Calculated properties

When Sn<sub>2</sub>TmZn [P4/nmm, tetragonal] is calculated with r2SCAN, the CIELAB lightness L* is 80, the CIE a* is -1, the yellowness (b*) is -3 and the chroma C* is 3.

When CaMg<sub>3</sub>Zn<sub>3</sub> [P2<sub>1</sub>/m, monoclinic] is calculated with r2SCAN, the CIELAB lightness L* is 88, the CIE a* is -1, the yellowness (b*) is -1 and the chroma C* is 1.

We ran r2SCAN on Cu<sub>2</sub>Zn<sub>3</sub> [Imma, orthorhombic] and found that its CIELAB lightness L* is 91, its CIE a* is 0.00, its yellowness (b*) is 12 and its chroma C* is 12.

When Zn3Ga [Pm-3m] is calculated with r2SCAN, the CIELAB lightness L* is 92, the CIE a* is 3, the yellowness (b*) is -5 and the chroma C* is 5.

When GeLa<sub>5</sub>Zn<sub>4</sub> [P4/mmm, tetragonal] is calculated with r2SCAN, the CIELAB lightness L* is 82, the CIE a* is -4, the yellowness (b*) is 4 and the chroma C* is 6.

We ran r2SCAN on Ba<sub>2</sub>Ge<sub>3</sub>InPt<sub>4</sub> [P-4m2, tetragonal] and found that its CIELAB lightness L* is 82, its CIE a* is -7, its yellowness (b*) is 12 and its chroma C* is 14.

We ran r2SCAN on Mg<sub>11</sub>Rh<sub>2</sub> [I-43m, cubic] and found that its CIELAB lightness L* is 85, its CIE a* is -1, its yellowness (b*) is -1 and its chroma C* is 2.

We ran r2SCAN on Cr<sub>4</sub>MoRu [F-43m, cubic] and found that its CIELAB lightness L* is 85, its CIE a* is 0.00, its yellowness (b*) is 7 and its chroma C* is 7.

We ran r2SCAN on Pd<sub>3</sub>Sb<sub>4</sub>Sr<sub>2</sub>Zn [P-4m2, tetragonal] and found that its CIELAB lightness L* is 65, its CIE a* is 5, its yellowness (b*) is -7 and its chroma C* is 9.

When InZn<sub>2</sub>Zr<sub>2</sub> [P4/mbm, tetragonal] is calculated with r2SCAN, the CIELAB lightness L* is 76, the CIE a* is 1, the yellowness (b*) is 0.00 and the chroma C* is 1.

When Al<sub>5</sub>Cu<sub>5</sub>La<sub>2</sub> [Pmmm, orthorhombic] is calculated with r2SCAN, the CIELAB lightness L* is 81, the CIE a* is 0.00, the yellowness (b*) is 0.00 and the chroma C* is 1.

When ordered LaIr<sub>2</sub>Sn<sub>0.5</sub>Ge<sub>1.5</sub> [P-4m2, tetragonal] is calculated with r2SCAN, the CIELAB lightness L* is 75, the CIE a* is -3, the yellowness (b*) is 6 and the chroma C* is 6.

When B<sub>2</sub>Ni<sub>5</sub>Zn<sub>2</sub> [Cmce, orthorhombic] is calculated with r2SCAN, the CIELAB lightness L* is 79, the CIE a* is 0.00, the yellowness (b*) is 3 and the chroma C* is 3.

We ran r2SCAN+rVV10 on BiAs [R3m] and found that its CIELAB lightness L* is 88, its CIE a* is -2, its yellowness (b*) is -4 and its chroma C* is 4.

We ran r2SCAN on ErCuSb2 [P4/nmm] and found that its CIELAB lightness L* is 75, its CIE a* is 1, its yellowness (b*) is 0.00 and its chroma C* is 1.

We ran r2SCAN on Ba<sub>4</sub>Si<sub>3</sub>Zn [Pmm2, orthorhombic] and found that its CIELAB lightness L* is 68, its CIE a* is 2, its yellowness (b*) is -3 and its chroma C* is 4.

When Ca<sub>2</sub>Ir<sub>12</sub>Si<sub>7</sub> [P-6, hexagonal] is calculated with r2SCAN, the CIELAB lightness L* is 77, the CIE a* is -1, the yellowness (b*) is 2 and the chroma C* is 2.

We ran r2SCAN on Au4InSnBi2 [Imma] and found that its CIELAB lightness L* is 92, its CIE a* is 0.00, its yellowness (b*) is -1 and its chroma C* is 1.

When In4Se3S2 [C2/m] is calculated with r2SCAN+rVV10, the CIELAB lightness L* is 54, the CIE a* is -6, the yellowness (b*) is -13 and the chroma C* is 14.

We ran r2SCAN on NiTi<sub>4</sub>Zn<sub>5</sub> [P4/mmm, tetragonal] and found that its CIELAB lightness L* is 76, its CIE a* is 3, its yellowness (b*) is -1 and its chroma C* is 4.

When Cu<sub>8</sub>Ga<sub>3</sub>La<sub>3</sub> [C2/m, monoclinic] is calculated with r2SCAN, the CIELAB lightness L* is 80, the CIE a* is -1, the yellowness (b*) is 4 and the chroma C* is 4.

When Cr<sub>3</sub>F<sub>9</sub>Rb [P6/mmm, hexagonal] is calculated with r2SCAN+U, the CIELAB lightness L* is 53, the CIE a* is 9, the yellowness (b*) is 52 and the chroma C* is 53.

When CaCu2Au4 [I4/mmm] is calculated with r2SCAN, the CIELAB lightness L* is 83, the CIE a* is 2, the yellowness (b*) is 6 and the chroma C* is 6.

When BPt<sub>6</sub>Sn<sub>2</sub> [C2/m, monoclinic] is calculated with r2SCAN, the CIELAB lightness L* is 79, the CIE a* is 0.00, the yellowness (b*) is 1 and the chroma C* is 1.